First-principles data

Task: estimate the LAK on r²SCAN geometries result for an O atom (bonded to 1 In, 1 Ga and 1 Zn; 2.71 Å from the defect) at interstitial H (charge +1; as a hydroxyl; nearest metals Zn at 2.3 Å, Ga at 2.5 Å, Zn at 2.5 Å, In at 2.7 Å and Ga at 2.9 Å) in amorphous In-Ga-Zn-O (In:Ga:Zn = 2:1:2) (remark: such values missed their lab check; a learned potential made the glass).
Answer: ¹⁷O C_Q 4.26 MHz

Task: estimate the HSE06 on r²SCAN geometries result for an O atom (bonded to 2 In, 1 Ga and 1 Zn; 2.87 Å from the defect) at an O vacancy with one H 2.4 Å away (charge -1; as H on metal; the missing O was bonded to 3 In and 1 Ga; the metals nearest to the vacant site are Ga at 1.4 Å, In at 1.9 Å, In at 2.1 Å, In at 2.5 Å and Ga at 3.4 Å) in InGaZnO₄ with an amorphous structure (remark: such values missed their lab check; a learned potential made the glass; it may ionize in a larger cell; metals trap two of the electrons, and in HSE06 such forms are almost never as stable as charge +1; the sign means little, as η is near 1).
Answer: ¹⁷O C_Q 2.22 MHz

Q: What does HSE06 on r²SCAN geometries give for an O atom (bonded to 3 In; 3.31 Å from the defect) at an O vacancy holding one H (charge +1; as H on metal; the missing O was bonded to 1 In and 2 Ga; nearest metals In at 1.6 Å, Ga at 1.9 Å, Ga at 3.2 Å, In at 3.2 Å and Ga at 3.3 Å) in amorphous In-Ga oxide (In:Ga = 2:1) (remark: such values missed their lab check; a learned potential made the glass; includes a lasting rearrangement of the glass)?
A: The ¹⁷O C_Q is 5.50 MHz.

Task: estimate the HSE06 on r²SCAN geometries result for an O atom (bonded to 1 In and 2 Ga; 3.39 Å from the defect) at interstitial H (charge +1; as a hydroxyl; nearest metals Ga at 2.4 Å, Ga at 2.6 Å, In at 2.7 Å, Ga at 2.8 Å and Ga at 3.0 Å) in amorphous In-Ga-Zn-O (In:Ga:Zn = 2:3:1) (remark: such values missed their lab check; a learned potential made the glass).
Answer: ¹⁷O C_Q 5.46 MHz